{"compound": "product complex for the gas-phase ligand-exchange reaction RuCl2(CO)3 + Al(CH3)3 → Ru(CH3)Cl(CO)3 + Al(CH3)2Cl", "system": "singlet state", "method": "PBE0-D3(BJ)//ωB97X-D3(BJ)", "remark": "not checked against measurements", "enthalpy at 298 K relative to the separated reactants [kJ/mol]": -244.1}
{"compound": "2H-phase WSe2 (P63/mmc) with 2.08% Cl-for-Se substitution (dopant concentration 6.7×10²⁰ cm⁻³)", "system": "bulk layered structure, periodically repeated neutral impurities, r2SCAN+rVV10 lattice of the pure host, spin-orbit coupling not included", "method": "HSE06 on r2SCAN+rVV10 geometries", "remark": "not checked against measurements", "band velocity relative to the undoped band's (corrected for the array's band folding, at the Fermi surface)": 0.94, "spectral weight kept by the unfolded band (at the Fermi surface) [%]": 86, "share of the band on Cl (at the Fermi surface) [%]": 2.0, "share of the band on the replaced atom before doping (at the Fermi surface) [%]": 0.5}
{"compound": "rhombohedral perovskite lanthanum aluminate", "system": "nitrogen-silicon pair (N_O–Si_Al), in the q = 0 charge state", "method": "r²SCAN", "Bader charge of O (mean over 2 atoms 3.5 Å from the defect's centre) [e]": -1.55}
{"compound": "amorphous In-Ga-Zn oxide (In:Ga:Zn = 10:1:1)", "system": "O atom (bonded to 2 In and 1 Ga; 2.57 Å from the defect) at interstitial H (charge -1; as H on metal; nearest metals In at 1.9 Å, In at 2.0 Å, Zn at 2.5 Å, In at 3.0 Å and In at 3.6 Å)", "method": "r²SCAN", "remark": "not checked against measurements; a learned potential made the glass; usually not the lowest form at this charge; without the cell's charged background, about 0.2 eV higher per unit of positive charge; with the core hole its sign may differ", "initial-state O 1s binding-energy shift (relative to its element's mean in the defect-free film) [eV]": 0.02, "initial-state O 1s binding-energy shift (relative to the same atom without the defect) [eV]": -0.15}